When BaPt3In4 (P4/mmm) is calculated with r2SCAN meta-GGA, the atomic volume is 23.4 Å³/atom. We ran r2SCAN meta-GGA on Pt2NiGa (P4/mmm) and found that its ΔHf is -0.47 eV per atom. When La6US12 (R-3) is calculated with r2SCAN+rVV10, the E above hull is 77 meV/atom, the cohesive energy is 5.85 eV per atom, the density is 4.66 g/cc and the formation energy with SOC is -2.269 eV per atom. When Hf2GaAl (P21/m) is calculated with r2SCAN meta-GGA, the ΔHf is -0.50 eV per atom. When TlAg2HfCl8 (P-1) is calculated with r2SCAN+rVV10, the atomic volume is 25.9 Å³/atom. When Ag2Ge3Br8 (C2/m) is calculated with HSE06 hybrid DFT, the calculated minimum direct band gap is 2.96 eV and the calculated band gap including spin-orbit coupling is 2.75 eV. When PbBiFeTiO6 (Imm2) is calculated with r2SCAN+U, the atomic volume is 13.4 Å³/atom. When RbEu2F7 (Cmmm) is calculated with r2SCAN meta-GGA, the atomic volume is 18.5 Å³/atom.